La8Ac3TlPo12 (space group P-3m1, trigonal), wavelength: 633, thickness: 10; DFT (r2SCAN); a* − b*: 23
LaTeS (space group P4/nmm); DFT (r2SCAN); a* − b*: -20
Y4CuGa12 intermetallic (space group Im-3m, cubic); DFT (r2SCAN); a* − b*: -1.0
NiRh3Si8 (nickel rhodium silicide) (space group Pm-3m, cubic); DFT (r2SCAN); a* − b*: -2.0
Ir3In3Ge4 (iridium indium germanide) (space group Im-3m, cubic); DFT (r2SCAN); a* − b*: 6.0
CuZnSn intermetallic (space group F-43m, cubic); DFT (r2SCAN); a* − b*: 15